Simulation summary

Formula & Symmetry & System & Theory & Average outward relaxation of the first-neighbor shell around the defect [Å] & Largest displacement magnitude among host-lattice atoms [Å] \\
\hline
Ir-Co-Al compound Ir5CoAl6 & Cmmm, no. 65 & point defect Al_{Ir}^× (site 3 of 3), calculated in a cell of 36 atoms & GGA-PBE & 0.053 & 0.063 \\
ruthenium iridium silicide (RuIr2Si6) & P-3m1, no. 164 & point defect V_{Si}^× (next to 1 Ir, 3 Ru and 6 Si), calculated in a cell of 36 atoms & r²SCAN & -0.024 & 0.233 \\
molybdenum chromium nitride (Mo2CrN3) & P-6m2, no. 187 & point defect V_{Mo}^×, calculated in a cell of 24 atoms & GGA-PBEsol & 0.047 & 0.088 \\
titanium iridium oxide (TiIrO4) & Cmmm, no. 65 & point defect V_{O}^× (next to 1 Ir and 2 Ti), calculated in a cell of 24 atoms & DFT-LDA & -0.051 & 0.485 \\
YCu & Pm-3m & neutral Cu-on-Y antisite, 32-atom cell & r²SCAN & 0.073 & 0.395 \\
Ge5Si7 & Cm, no. 8 & point defect V_{Ge}^× (site 5 of 5), calculated in a cell of 36 atoms & GGA-PBEsol & -0.607 & 2.043 \\
indium gallium aluminum nitride (In3Ga2AlN6) & Cm, no. 8 & point defect V_{N}^× (next to 1 Al, 2 Ga and 1 In), calculated in a cell of 36 atoms & GGA-PBE & 0.179 & 0.826 \\
ordered Hf0.5Zr0.5O2 & P21/c, no. 14 & point defect Zr_{Hf}^×, calculated in a cell of 36 atoms & DFT-LDA & 0.018 & 0.022 \\
tetradymite-type Sb2SeTe2 & - & point defect V_{Sb}^×, calculated in a cell of 35 atoms & PBE+D3(BJ) & -0.018 & 0.097 \\
Y2InN3 & Immm & neutral Y vacancy, 30-atom cell & GGA-PBE & 0.189 & 0.223 \\
strontium zirconium palladium antimonide (SrZrPd2Sb2) & R3m, no. 160 & point defect V_{Zr}^×, calculated in a cell of 24 atoms & GGA-PBEsol & -0.390 & 1.456 \\
WMoSTe3 & P3m1 & neutral W-on-Te antisite (site 2 of 3), 24-atom cell & rev-vdW-DF2 & -0.184 & 0.212 \\
alpha-NaFeO2-type KBiS2 & - & point defect V_{Bi}^×, calculated in a cell of 28 atoms & r²SCAN & 0.182 & 0.223 \\
indium gallium arsenide (In2Ga5As7) & P1, no. 1 & point defect V_{As}^× (site 2 of 7), calculated in a cell of 28 atoms & GGA-PBE & -0.184 & 0.957 \\
Ba-Al-Pb compound Ba5Al5Pb & P-6m2, no. 187 & point defect V_{Al}^× (4-fold site), calculated in a cell of 33 atoms & GGA-PBE & -0.064 & 0.431 \\
In3Al3PAs5 & P3m1 & neutral As-on-In antisite (site 3 of 3), 36-atom cell & GGA-PBE & -0.001 & 0.090 \\